According to r2SCAN+D3(BJ), Hf2SnS4Se2 (Cm, monoclinic) has a mean distance from Se to its 3 nearest neighbours of 2.678 Å.
At the DFT (r2SCAN) level, Li2AcAlSe3S (Cm, monoclinic) shows a mean distance from Se to its 3 nearest neighbours of 2.520 Å.
According to DFT (r2SCAN), Au2Ga2SeS3 (Cm, monoclinic) has a mean distance from Se to its 3 nearest neighbours of 2.460 Å and a mean distance from S to its 3 nearest neighbours of 2.345 Å.
According to r2SCAN+rVV10, Hf2Ti2Se5S3 (P1, triclinic) has a mean distance from Se to its 3 nearest neighbours of 2.613 Å.
According to rVV10, ordered GaTe0.75Se0.25 (Pm, monoclinic) has a mean distance from Se to its 3 nearest neighbours of 2.570 Å and a mean distance from Te to its 3 nearest neighbours of 2.709 Å.